Simulation summary

Crystal, System, Theory, Remark, Result
"silanol-terminated SiO2(101) in the α-cristobalite structure, α_OH = 4.9 OH/nm² (single silanols only)", "reaction O-ZnMe* + H → O-Zn(CH2)* + H2 (hydrogen abstraction by a radical; following O-H* + ZnMe2 → O-ZnMe* + CH4; the grafted Zn is bonded to one O of the surface), lateral cell area of 1.63 nm²", transition-state theory on rev-vdW-DF2//r2SCAN+rVV10, not checked against measurements, "base-10 logarithm of the per-site rate (s⁻¹, per free site) of barrier crossing from the gas at 1 Torr and 100 °C 4.4; base-10 logarithm of the per-site rate (s⁻¹, per free site) of barrier crossing from the gas at 1 Torr and 200 °C 4.4; base-10 logarithm of the per-site rate (s⁻¹, per free site) of barrier crossing from the gas at 1 Torr and 300 °C 4.4; base-10 logarithm of the per-site rate (s⁻¹, per free site) of barrier crossing from the gas at 1 Torr and 400 °C 4.5"
"Ge(100)-(2×1), with one SH and one H on each dimer, and every SH on the same side of the row", "etch step (*Ge)2(*GeH)Ge(SH) + HF(g) → (*Ge)(*GeH)GeF(SH) + *GeH (HF breaking the Ge-Ge back bond), at a site where one Ge atom starts bonded to S at 2.26, Ge at 2.45, Ge at 2.46, Ge at 2.50 Å, 1.28 nm² cell", transition-state theory on RPBE//r2SCAN+rVV10, r2SCAN+rVV10 missed its lab check on barriers; a lower path may exist, log10 of the rate per empty site in s⁻¹ for gas-phase reactant at 1 Torr crossing the barrier at 25 °C -26.3; log10 of the rate per empty site in s⁻¹ for gas-phase reactant at 1 Torr crossing the barrier at 250 °C -13.9; log10 of the rate per empty site in s⁻¹ for gas-phase reactant at 1 Torr crossing the barrier at 600 °C -7.1